When Ge₂KLaS₆Se₂Sr₂ [No. 11] is calculated with a learned potential, on slabs that it relaxed and DFT didn't, the weighted surface energy ⟨γ⟩ from the Wulff construction (slabs optimised with an ML potential, not with DFT) is 0.34 J/m^2, the surface area share of the dominant form in the equilibrium morphology (slabs relaxed by ML potential, not DFT) is 40 %, the equilibrium crystal shape (ECS) flatness (slabs relaxed by ML potential, not DFT) is 1.73, the Wulff shape elongation (MLIP-relaxed slabs, no DFT relaxation) is 1.48 and the sphericity Ψ of the Wulff construction from slabs optimized with a machine-learned interatomic potential and not with DFT is 0.81. When NaLiPt4Al8 [R-3m] is calculated with a learned potential, on slabs that it relaxed and DFT didn't, the weighted surface energy ⟨γ⟩ from the Wulff construction (slabs optimised with an ML potential, not with DFT) is 0.38 J/m^2, the surface area share of the dominant form in the equilibrium morphology (slabs relaxed by ML potential, not DFT) is 82 %, the equilibrium crystal shape (ECS) flatness (slabs relaxed by ML potential, not DFT) is 8.54, the Wulff shape elongation (MLIP-relaxed slabs, no DFT relaxation) is 1 and the sphericity Ψ of the Wulff construction from slabs optimized with a machine-learned interatomic potential and not with DFT is 0.47. We ran a learned potential, on slabs that it relaxed and DFT didn't on Ga₄Na₂RhRu [No. 123] (face: (0 0 1)) and found that its weighted surface energy ⟨γ⟩ from the Wulff construction (slabs optimised with an ML potential, not with DFT) is 0.84 J/m^2, its surface area share of the dominant form in the equilibrium morphology (slabs relaxed by ML potential, not DFT) is 32 %, its equilibrium crystal shape (ECS) flatness (slabs relaxed by ML potential, not DFT) is 1.53, its Wulff shape elongation (MLIP-relaxed slabs, no DFT relaxation) is 1, its sphericity Ψ of the Wulff construction from slabs optimized with a machine-learned interatomic potential and not with DFT is 0.92 and its Wulff area fraction of {001} from slabs relaxed with a machine-learned potential and not with DFT is 32 %. When pyrochlore Y2Ti2O7 [Fd-3m] is calculated with a learned potential, on slabs that it relaxed and DFT didn't, the weighted surface energy ⟨γ⟩ from the Wulff construction (slabs optimised with an ML potential, not with DFT) is 1.47 J/m^2, the surface area share of the dominant form in the equilibrium morphology (slabs relaxed by ML potential, not DFT) is 99 %, the equilibrium crystal shape (ECS) flatness (slabs relaxed by ML potential, not DFT) is 1, the Wulff shape elongation (MLIP-relaxed slabs, no DFT relaxation) is 1 and the sphericity Ψ of the Wulff construction from slabs optimized with a machine-learned interatomic potential and not with DFT is 0.93. When hexagonal ZrO [P-62m] is calculated with a learned potential, on slabs that it relaxed and DFT didn't, the weighted surface energy ⟨γ⟩ from the Wulff construction (slabs optimised with an ML potential, not with DFT) is 1.92 J/m^2, the surface area share of the dominant form in the equilibrium morphology (slabs relaxed by ML potential, not DFT) is 56 %, the equilibrium crystal shape (ECS) flatness (slabs relaxed by ML potential, not DFT) is 1.1, the Wulff shape elongation (MLIP-relaxed slabs, no DFT relaxation) is 1 and the sphericity Ψ of the Wulff construction from slabs optimized with a machine-learned interatomic potential and not with DFT is 0.93. When AlAs₂Ga [No. 186] is calculated with a learned potential, on slabs that it relaxed and DFT didn't, the weighted surface energy ⟨γ⟩ from the Wulff construction (slabs optimised with an ML potential, not with DFT) is 0.98 J/m^2, the surface area share of the dominant form in the equilibrium morphology (slabs relaxed by ML potential, not DFT) is 44 %, the equilibrium crystal shape (ECS) flatness (slabs relaxed by ML potential, not DFT) is 1, the Wulff shape elongation (MLIP-relaxed slabs, no DFT relaxation) is 1.19 and the sphericity Ψ of the Wulff construction from slabs optimized with a machine-learned interatomic potential and not with DFT is 0.93. We ran a learned potential, on slabs that it relaxed and DFT didn't on Cu₂GdKO₄ [No. 123] and found that its weighted surface energy ⟨γ⟩ from the Wulff construction (slabs optimised with an ML potential, not with DFT) is 0.95 J/m^2, its surface area share of the dominant form in the equilibrium morphology (slabs relaxed by ML potential, not DFT) is 28 %, its equilibrium crystal shape (ECS) flatness (slabs relaxed by ML potential, not DFT) is 1.65, its Wulff shape elongation (MLIP-relaxed slabs, no DFT relaxation) is 1 and its sphericity Ψ of the Wulff construction from slabs optimized with a machine-learned interatomic potential and not with DFT is 0.90. We ran a learned potential, on slabs that it relaxed and DFT didn't on Ga3CrO6 [P21/m] and found that its weighted surface energy ⟨γ⟩ from the Wulff construction (slabs optimised with an ML potential, not with DFT) is 1.13 J/m^2, its surface area share of the dominant form in the equilibrium morphology (slabs relaxed by ML potential, not DFT) is 44 %, its equilibrium crystal shape (ECS) flatness (slabs relaxed by ML potential, not DFT) is 1.61, its Wulff shape elongation (MLIP-relaxed slabs, no DFT relaxation) is 1.19 and its sphericity Ψ of the Wulff construction from slabs optimized with a machine-learned interatomic potential and not with DFT is 0.81. We ran a learned potential, on slabs that it relaxed and DFT didn't on MnO₅Re [No. 2] and found that its weighted surface energy ⟨γ⟩ from the Wulff construction (slabs optimised with an ML potential, not with DFT) is 0.52 J/m^2, its surface area share of the dominant form in the equilibrium morphology (slabs relaxed by ML potential, not DFT) is 42 %, its equilibrium crystal shape (ECS) flatness (slabs relaxed by ML potential, not DFT) is 1.59, its Wulff shape elongation (MLIP-relaxed slabs, no DFT relaxation) is 1.19 and its sphericity Ψ of the Wulff construction from slabs optimized with a machine-learned interatomic potential and not with DFT is 0.83. When Fe₅Si₂Te₂ [No. 84] is calculated with a learned potential, on slabs that it relaxed and DFT didn't, the weighted surface energy ⟨γ⟩ from the Wulff construction (slabs optimised with an ML potential, not with DFT) is 0.67 J/m^2, the surface area share of the dominant form in the equilibrium morphology (slabs relaxed by ML potential, not DFT) is 59 %, the equilibrium crystal shape (ECS) flatness (slabs relaxed by ML potential, not DFT) is 1, the Wulff shape elongation (MLIP-relaxed slabs, no DFT relaxation) is 1.43 and the sphericity Ψ of the Wulff construction from slabs optimized with a machine-learned interatomic potential and not with DFT is 0.88. When AsTeY [No. 129] is calculated with a learned potential, on slabs that it relaxed and DFT didn't, the weighted surface energy ⟨γ⟩ from the Wulff construction (slabs optimised with an ML potential, not with DFT) is 0.62 J/m^2, the surface area share of the dominant form in the equilibrium morphology (slabs relaxed by ML potential, not DFT) is 52 %, the equilibrium crystal shape (ECS) flatness (slabs relaxed by ML potential, not DFT) is 1.87, the Wulff shape elongation (MLIP-relaxed slabs, no DFT relaxation) is 1 and the sphericity Ψ of the Wulff construction from slabs optimized with a machine-learned interatomic potential and not with DFT is 0.83. We ran a learned potential, on slabs that it relaxed and DFT didn't on NaScTe [No. 139] and found that its weighted surface energy ⟨γ⟩ from the Wulff construction (slabs optimised with an ML potential, not with DFT) is 0.47 J/m^2, its surface area share of the dominant form in the equilibrium morphology (slabs relaxed by ML potential, not DFT) is 52 %, its equilibrium crystal shape (ECS) flatness (slabs relaxed by ML potential, not DFT) is 2.49, its Wulff shape elongation (MLIP-relaxed slabs, no DFT relaxation) is 1 and its sphericity Ψ of the Wulff construction from slabs optimized with a machine-learned interatomic potential and not with DFT is 0.81.